crystal  space group  case  functional  computed VBM–CBM gap [eV]
MoTa2S4Se2  P-6m2  +3% (0001) biaxial strain  HSE06  0.00